Computed values

Within r2SCAN meta-GGA, Be2Zn3Se4Te [R3m, #160] is found to have a mass density of 5.049 g/cc, an avg. NN distance rNN of 2.376 Å, an a-axis length of 3.938 Å, a lattice constant c of 48.31 Å and a ⟨dNN⟩ (Be site, 4-fold coordination) of 2.381 Å.
ZrSi2Ge [I4/mmm, #139] was studied in r2SCAN meta-GGA, where its mass density equals 5.480 g/cc, its avg. NN distance rNN equals 2.703 Å, its a-axis length equals 3.822 Å, its lattice constant c equals 9.127 Å and its ⟨dNN⟩ (Si site, 12-fold coordination) equals 2.885 Å.
Within r2SCAN meta-GGA, ordered Hf0.5Ti2.5MoGa2 [C2/m, #12] is found to have a mass density of 7.652 g/cc, an avg. NN distance rNN of 2.716 Å, an a-axis length of 8.667 Å, a b of 6.827 Å, a lattice constant c of 6.866 Å and a β (conventional cell) of 108.3 deg.
Hf3MoN [Pm-3m, #221] was studied in r2SCAN meta-GGA, where its mass density equals 12.59 g/cc, its avg. NN distance rNN equals 2.382 Å, its a-axis length equals 4.400 Å and its ⟨dNN⟩ (Mo site, 12-fold coordination) equals 3.111 Å.
Within r2SCAN meta-GGA, Cu3BiS4 [P-43m, #215] is found to have a mass density of 5.413 g/cc, an avg. NN distance rNN of 2.330 Å, an a-axis length of 5.451 Å and a ⟨dNN⟩ (Bi site, 4-fold coordination) of 2.596 Å.
Within r2SCAN meta-GGA, NiPdAgIn [Pmmm, #47] is found to have a mass density of 10.38 g/cc, an avg. NN distance rNN of 2.757 Å, an a-axis length of 3.709 Å, a b of 4.081 Å, a lattice constant c of 4.099 Å and a ⟨dNN⟩ (Ni site, 12-fold coordination) of 2.804 Å.
Within r2SCAN meta-GGA, BaSr2Tl3Sn3H3 [R3, #146] is found to have a mass density of 6.774 g/cc, an avg. NN distance rNN of 2.418 Å, an a-axis length of 8.221 Å, a lattice constant c of 16.14 Å and an average distance from the Tl site to its first coordination shell of 2.029 Å.
Sr2CoRuFe2Si4 [C222, #21] was studied in r2SCAN meta-GGA, where its mass density equals 5.393 g/cc, its avg. NN distance rNN equals 2.455 Å, its a-axis length equals 5.741 Å, its b equals 10.45 Å, its lattice constant c equals 5.739 Å and its ⟨dNN⟩ (Co site, 4-fold coordination) equals 2.236 Å.
Within DFT (PBEsol), Y2PbSnO6 [R-3, #148] is found to have a mass density of 6.529 g/cc, an avg. NN distance rNN of 2.155 Å, an a-axis length of 5.938 Å, a lattice constant c of 14.98 Å and a ⟨dNN⟩ (Y site, 6-fold coordination) of 2.295 Å.
Within HSE06 hybrid DFT, Cs2Pt3Se4 [Fmmm, #69] is found to have a mass density of 7.028 g/cc, an avg. NN distance rNN of 2.768 Å, an a-axis length of 6.686 Å, a b of 11.39 Å, a lattice constant c of 14.48 Å and a ⟨dNN⟩ (Pt site, 4-fold coordination) of 2.466 Å.
CaCd5 [P6/mmm] was studied in r2SCAN meta-GGA, where its mass density equals 6.955 g/cc, its avg. NN distance rNN equals 3.011 Å, its a-axis length equals 5.897 Å, its lattice constant c equals 4.774 Å and its average distance from the Cd site to its first coordination shell equals 2.937 Å.
HfIrSi2 [Pmn21] was studied in r2SCAN meta-GGA, where its mass density equals 11.73 g/cc, its avg. NN distance rNN equals 2.534 Å, its a-axis length equals 3.996 Å, its b equals 5.766 Å, its lattice constant c equals 5.245 Å and its ⟨dNN⟩ (Ir site, 7-fold coordination) equals 2.526 Å.